rock-salt CSi (#225), ε_biax = +2% in the (001) plane by PET-OMat-S (machine-learned potential) => frequency of the lowest Γ-point optical mode (negative values denote imaginary frequencies) 285.8 cm^-1
strontium aluminum titanium oxide SrAl₂TiO₆ (#123) by PBEsol => frequency of the lowest Γ-point optical mode (negative values denote imaginary frequencies) -397.8 cm^-1
CCu₃S (#47) by PET-OMAD-S (machine-learned potential) => frequency of the lowest Γ-point optical mode (negative values denote imaginary frequencies) 38.09 cm^-1
BiSbSeTe₂ (#160), external pressure of 1.5 GPa by PET-MAD-S 1.6+D3(BJ) (machine-learned potential) => frequency of the lowest Γ-point optical mode (negative values denote imaginary frequencies) 43.84 cm^-1